DFT (r2SCAN) run on cubic Y2O3 (Ia-3), S migration by the vacancy mechanism, path: the lowest for long-range travel, on O's site, paired with a vacancy of O, charge +2 (remark: a rival form or path lies close; not checked against measurements) finished: ΔVm (> 0 if the migration barrier rises under compression) = 3.6 Å^3, rate of change of the diffusion barrier with equibiaxial tensile strain in the (001) plane, lowest value over orientations = -108 meV/%, dE_m/dε for in-plane biaxial strain, (001) plane (ε > 0 in tension, max. over orientations) = 56 meV/%, lower limit over orientations of the slope of hopping barrier versus tensile strain, uniaxial loading along [110] = -109 meV/%, maximum strain derivative of the migration barrier over orientations, uniaxial stress along [110] (tensile strain positive) = 101 meV/%
DFT (r2SCAN) run on zincblende indium phosphide (F-43m), diffusion of the Hf(In)-V(In) complex, path: the lowest for long-range travel, charge -2 (remark: this method missed its lab check) finished: ΔVm (> 0 if the migration barrier rises under compression) = 1.5 Å^3, rate of change of the diffusion barrier with equibiaxial tensile strain in the (001) plane, lowest value over orientations = -55 meV/%, dE_m/dε for in-plane biaxial strain, (001) plane (ε > 0 in tension, max. over orientations) = 66 meV/%, lower limit over orientations of the slope of hopping barrier versus tensile strain, uniaxial loading along [110] = -32 meV/%, maximum strain derivative of the migration barrier over orientations, uniaxial stress along [110] (tensile strain positive) = 51 meV/%